Simulation summary

Task: estimate the HSE06 ΔSCF on r²SCAN geometries result for an O atom (of a hydroxyl; neighbours Ga at 1.98 Å (which has 5 O), In at 2.14 Å (6 O); H at 0.988 Å; 0.99 Å from the defect) at interstitial H (charge -1; as a hydroxyl; nearest metals Ga at 2.5 Å, In at 2.6 Å, Zn at 2.8 Å, Zn at 2.9 Å and In at 3.1 Å) in amorphous InGaZnO4 (remark: a learned potential made the glass; it may ionize in a larger cell; metals trap two of the electrons, and in HSE06 such forms are almost never as stable as charge +1; without the cell's charged background, about 0.2 eV higher per unit of positive charge).
Answer: ΔEB(O 1s) with respect to the pristine-film O average 0.74 eV